Simulation summary

Al$_2$O$_3$ (amorphous, bare surface), surface Al atom (bonded to 3 O, and to C of the adsorbate; 0.2 Å below the adsorbate-free surface's top heavy atom) beside reacted AlMe3 (split into C2H6Al (on Al and O) and CH3 (on Al)), adsorbate coverage of 0.90 per nm² | HSE06 ΔSCF on r2SCAN+rVV10 geometries (remark: its lab check passed, but had no case like this; one small patch, and a learned potential made the glass; other products may be lower) | Al 2p3/2 BE shift from the substrate signal: 0.37 eV
polar orthorhombic (Pca21) Hf0.5Zr0.5O2 with Sc on 6.25% of the cation sites and compensating vacancies on 1.56% of the O sites, (001) film at +2% biaxial strain, one quasi-random Hf15Zr15Sc2O63 cell, uniform polarization reversal with the polar and spacer layers swapping roles | PBEsol (remark: not checked against measurements) | ferroelectric switching barrier: 16.1 meV per formula unit | energy difference between the reversed and initial states at fixed dopant positions: 6.8 meV per formula unit | c-axis spontaneous polarization, half the polarization change on switching: 43.4 μC cm⁻²
α-quartz GeO$_2$, Ta$_{Ge}$ defect, chemical potentials referenced to the elemental phases | r2SCAN with HSE06 band edges (remark: not checked against measurements) | formation energy (E$_F$ = E$_g$/2): -4.39 eV | energetically most favorable charge state, Fermi level halfway between VBM and CBM: 1 e
Si$_2$N$_2$O in the amorphous state, reaction Si-N + HBr → Si-Br + H-N of one molecule with one Si-N bond, at one 1.87 Å bond picked for a low product, with the attacked Si bonded to 1 O and 3 N, and the leaving N to 3 Si at angles of 89° and 153° to the bond, in the product | r2SCAN+rVV10 (remark: a learned potential made the glass) | d(Si–N) between the attacked and leaving atoms: 3.08 angstrom | internuclear distance r between the attacked silicon and the bromine of the attacking molecule: 2.27 angstrom | distance d(Br–H) between the molecule's Br and the H being transferred: 3.28 angstrom | distance d(N–H) between the leaving and transferred atoms: 1.01 angstrom
a-SiO$_2$ surface at a coverage of 4.1 OH/nm², band of the O-H stretch of OH bonded to Si (2 modes per cell) at the reacting site before the step O-H* + SiMe3Cl → O-SiMe2Cl* + CH4, simulation cell of 1.5 nm² | r2SCAN+rVV10 (remark: not checked against measurements; one small patch, and a learned potential made the glass) | infrared intensity per cell for polarization perpendicular to the surface: 65 km/mol
copper substituting for aluminum at the Σ9 (221)[1$\bar{1}$0] symmetric tilt grain boundary in CsCl-type RuAl, solute concentration at the boundary of 1 atom/0.80 nm² | RPBE (remark: not checked against measurements) | Rice-Wang embrittlement energy per solute atom, signed negative for embrittlers and positive for cohesion enhancers, solute not redistributed after cleavage: -0.13 eV
CH$_3$I adsorbed on the Mo(111) surface | optB88-vdW//rev-vdW-DF2 (remark: the same calculation in rev-vdW-DF2 missed its lab check) | adsorption energy ΔE$_{ads}$ (exothermic negative): -1.13 eV | ΔE$_f$ (vs. CH$_4$(g), HI(g), H$_2$(g)): -0.49 eV
wurtzite AlN co-doped with Zn (4.17% of cation sites) and Ge (4.17% of cation sites), σ = 0, single SQS configuration, Al$_{44}$Zn$_2$Ge$_2$N$_{48}$ | r2SCAN+rVV10 | theoretical density: 3.534 g/cc | effective frequency of polar phonons polarized perpendicular to c: 665 1/cm | effective frequency of polar phonons polarised along c: 613 1/cm
gaseous AlCl(NiPr2), name: chloro(diisopropylamido)aluminium | ωB97M-V//ωB97X-D3(BJ) (remark: not checked against measurements) | ionisation energy (vertical): 7.67 eV | IE_ad: 6.06 eV | VEA: 1.31 eV | adiabatic EA: 1.84 eV | first VDE of the corresponding monoanion: 2.26 eV
ZrSi2 (Cmcm), randomly placed Zr atoms on Si sites, 5.9 per 100 lattice sites, or 9% of the Si sites | r2SCAN on PBEsol geometries (remark: the lattice partly rebuilt itself on relaxing) | rough proportion of the projected density of states (PDOS) at the Fermi energy due to zirconium: 78 % | rough proportion of the projected density of states (PDOS) at the Fermi energy due to silicon: 22 %
B-doped ZnO (P63mc, 2.78% of Zn sites substituted, 1.2×10²¹ cm⁻³), periodic dopants in the neutral charge state, lattice vectors of the r2SCAN-relaxed undoped host, spin-orbit effects omitted | TASK on r2SCAN geometries (remark: not checked against measurements) | E$_F$ − E$_C$: 1.120 eV
Al(C$_2$H$_5$)$_2$ adsorbed on the Al/Ni termination of NiAl(110) | optB88-vdW//rev-vdW-DF2 (remark: the same calculation in rev-vdW-DF2 missed its lab check) | E$_f$ [reference phases: Al(s), CH$_4$(g), H$_2$(g)]: 1.43 eV
a-InGaZnO$_4$ (cooling rate 3 K/ps), O atom (bonded to 2 Ga and 1 Zn; 2.81 Å from the defect) at an O vacancy holding two H (charge +2; as one H on metal and a hydroxyl; the missing O was bonded to 1 In, 1 Ga and 2 Zn; nearest metals Ga at 1.9 Å, Zn at 2.1 Å, Zn at 2.5 Å, In at 2.6 Å and Ga at 3.5 Å) | r²SCAN (remark: such values missed their lab check; a learned potential made the glass; includes a lasting rearrangement of the glass) | C_Q (e²qQ/h) of ¹⁷O: 3.95 MHz | asymmetry parameter of the nuclear quadrupole interaction: 0.52
beta-Ga$_2$O$_3$ (C2/m), Fe$_{Ga}$ defect, charge-state-specific ground-state geometry | HSE06 (remark: the supercell may bias an open shell's anisotropy; not checked against measurements) | minimum principal component of the elastic dipole tensor, charge state -1, Fermi level at the valence band maximum (positive for expansion): 5.3 eV | elastic dipole P$_{mid}$ (intermediate eigenvalue, positive for outward expansion of the crystal), charge -1, E$_F$ = VBM: 5.3 eV | largest elastic dipole eigenvalue at charge -1, Fermi energy at the valence-band maximum (positive if the lattice expands): 7.4 eV
gas-phase dissociation RhMe(CO)3 → Rh(CO)3 + CH3 | r2SCAN-D4//ωB97X-D3(BJ) (remark: not checked against measurements) | bond strength (BDE, 0 K): 2.20 eV
bare Mo(110) vs. amorphous Si$_3$N$_4$ (4.3 nm⁻² NH$_2$, 4.3 nm⁻² NH), initial uptake of MoCl5 after the inhibitor 3-hexyne (100 Pa; a full layer wherever it stays), precursor gas at 10 Pa | transition-state theory on optB88-vdW//r2SCAN+rVV10 (no better than guessing on published processes) (remark: r2SCAN+rVV10 missed its lab check on sticking probabilities; first steps on ideal surfaces, not a film's selectivity; one patch of a glass that a learned potential made; the slab has a lower form; this approach missed its lab check on selectivity; uptake on Mo(110) is rough; uptake on Si3N4 may be too high) | log10 of the relative uptake rate on Mo(110) versus Si$_3$N$_4$ at 250 °C: -0.8
second intermediate in the aqueous oxidation of the Si-Si bond of SiH2(OH)-Si(SiH3)(GeH3)2 (a cluster model of SiGe) by H2O2, 3 further explicit waters, etchant at 1 mol/L, multistep oxidation; at this point: adduct | B3LYP-D4/C-PCM | Si(central)–Si(leaving) bond length: 2.352 angstrom
fluorinated bixbyite In$_2$O$_3$(111) with 3.4 F/nm², reaction In(hfac)3* → In vacancy + In(hfac)3(g) at a top In atom (originally bonded to 3 O and 3 F), cell area 1.78 nm² | r2SCAN+rVV10 (remark: not checked against measurements; a state may be metastable) | ΔE$_{des}$ of the etch product: 3.37 eV
amorphous indium-gallium oxide (1:2 In:Ga), O atom (bonded to 1 In and 2 Ga at 1.87 to 2.16 Å), no defects, quench #1 | LAK on r2SCAN geometries (remark: such values missed their lab check; a learned potential made the glass) | C_Q (e²qQ/h) of ¹⁷O: 2.72 MHz
MoF$_5$ on Si-terminated Mo$_3$Si(110) | rev-vdW-DF2 (remark: some starts fell apart, so it may be short-lived) | shortest bond from adsorbate Mo to surface Mo: 2.52 angstrom | shortest Mo-Si distance (adsorbate Mo, surface Si): 2.87 angstrom | shortest F-Mo distance (adsorbate F, surface Mo): 2.13 angstrom | shortest F-Si distance (adsorbate F, surface Si): 1.72 angstrom | max. Mo-F bond length (adsorbate): 2.22 angstrom
cubic ZrN, H$_{i}$ defect, in the lowest-energy configuration along its migration path | PBEsol (remark: not checked against measurements) | diagonal component of the isotropic elastic dipole tensor, P$_{11}$ = P$_{22}$ = P$_{33}$ (positive for lattice expansion): 4.5 eV
amorphous TiO$_2$ with 4.1×10¹⁴ OH/cm², reaction O-[C6H11]* + HfCl4 → O-HfCl3* + [C6H11]Cl at a full inhibitor layer of 3-hexyne (bound by hexyne + H* → C6H11*; 2.7 per nm²), supercell area of 1.46 nm² | rev-vdW-DF2//r2SCAN+rVV10 (remark: not checked against measurements; an unconfirmed saddle; one patch of a glass that a learned potential made) | transition-state energy relative to the separated reactants: 0.39 eV | barrier height measured from the adsorbed state: 1.97 eV
Cu segregated at the Σ5 (210)[001] symmetric tilt grain boundary in fcc Rh, solute concentration at the boundary of 1 atom/0.81 nm² | PBEsol (remark: only its sign in r2SCAN was checked against measurements) | free-surface minus interface segregation energy per solute atom (Rice-Wang, negative = embrittling), with the most stable site on either fracture surface: -0.62 eV
F-covered monoclinic ZrO$_2$($\bar{1}$11), 18.0 F atoms/nm², reaction Zr(acac)2* + F* + Hacac(g) → Zr(acac)3* + HF(g) at a top Zr atom (originally bonded to already come out onto the surface, 6.4 Å from its site, and has 6 F), restructured surface, 1.33 nm² supercell | rev-vdW-DF2//r2SCAN+rVV10 (remark: not checked against measurements; crowded by its periodic images; includes a rearrangement of the surface; the surface has many rebuilt forms, and lower ones may exist; the surface is metastable, as it has a lower form) | ligand-uptake reaction energy: 0.23 eV
wurtzite Al$_{0.667}$Yb$_{0.333}$N, 180° domain wall, (10$\bar{1}$0) wall plane, IDB* zigzag wall, one random alloy configuration, 216-site supercell | r2SCAN+rVV10 (remark: not checked against measurements) | domain wall energy: 155 mJ/m² | mean areal energy barrier for flat-wall motion over one step: 371 mJ/m²
the gas-phase dissociative electron attachment e⁻ + NiH(dmap) → NiH⁻ + dmap, dmap: 1-dimethylamino-2-propoxo | ωB97M-V//ωB97X-D3(BJ) (remark: not checked against measurements; a ground state's spin is unsure) | thermochemical reaction threshold ΔE(0 K): 3.27 eV
amorphous HfO$_2$ sandwiched between TiN(001) electrodes, Hf atom (bonded to 7 O at 2.08 to 2.83 Å; 2.3 Å from the defect's centre; 3.0 Å into the amorphous HfO2 from the electrode's outer plane) at an O vacancy (4.3 Å into the amorphous HfO2 from the electrode's outer plane) in a stack | r2SCAN ΔSCF (remark: atoms' shifts narrowly missed their lab check; one small model of the interface; the stack has a lower, rebuilt form; a final state screened by an electron from the metal, up to 1 eV under the poorly screened one; the oxide's binding energies are probably too high) | Hf 4f XPS binding energy difference (solid vs. Fermi level minus gas-phase HfF$_4$ vs. vacuum level): -8.13 eV
adlayer of dmap on Al-terminated θ-CuAl2(001), 1.83 nm² cell, dmap: 1-dimethylamino-2-propoxide | r2SCAN+rVV10//rev-vdW-DF2 (remark: not checked against measurements; lies above a mixture of thinner and denser layers in rev-vdW-DF2) | mean energy of formation per adspecies at a surface density of 3.3 nm⁻², relative to CH$_4$, H$_2$O, NH$_3$ and H$_2$ gases: 3.32 eV
gas-phase reaction NbH3Cp2 → NbH3Cp + Cp | r2SCAN-D4//PBE0-D3(BJ) (remark: not checked against measurements) | reaction enthalpy at 298 K: 449.1 kJ/mol
tetragonal (P42/nmc) HfO2 with Y on 6.25% of the cation sites and compensating vacancies on 1.56% of the O sites, clamped to the polar phase's (111) plane at -3% biaxial strain, in its own lowest orientation, one quasi-random Hf30Y2O63 cell | PBEsol (remark: the same calculation in r2SCAN+rVV10 missed its lab check; the tetragonal cell is distorted, and is tetragonal only on average) | mean static relative permittivity at constant strain: 21.6 | static ε^S$_{33}$ in the film frame, fourfold axis at ~55° to the film normal: 20.0 | lowest principal clamped static permittivity ε^S: 16.9 | intermediate principal static dielectric constant (strain-clamped): 22.1 | highest principal component of the static clamped-strain permittivity: 25.7
gas-phase reaction SnCl$_4$ + CH$_3$OH → Sn(CH$_3$O)Cl$_3$ + HCl | transition-state theory with Eckart tunneling on ωB97M-V//ωB97X-D3(BJ) (remark: this method missed its lab check on rates) | log10(k$_∞$/k$_{coll}$) at 100 °C: -11.3 | log10(k$_∞$/k$_{coll}$) at 200 °C: -9.9 | log10(k$_∞$/k$_{coll}$) at 300 °C: -8.9 | log10(k$_∞$/k$_{coll}$) at 400 °C: -8.2
ScAu intermetallic (Pm$\bar{3}$m), r2SCAN-optimized geometry | r2SCAN + Boltzmann transport with a constant mean free path (remark: not checked against measurements; the lattice has imaginary phonons at 295 K in one or more functionals) | relative resistivity change in a transverse magnetic field (orbital effect, averaged over three axes, B times mean free path of 100 T nm): 0.74 % | relative resistivity change in a transverse magnetic field (orbital effect, averaged over three axes, B times mean free path of 1000 T nm): 18 % | longitudinal orbital MR (three-axis average, field × mean free path = 100 T nm): 0.18 % | longitudinal orbital MR (three-axis average, field × mean free path = 1000 T nm): 4.2 %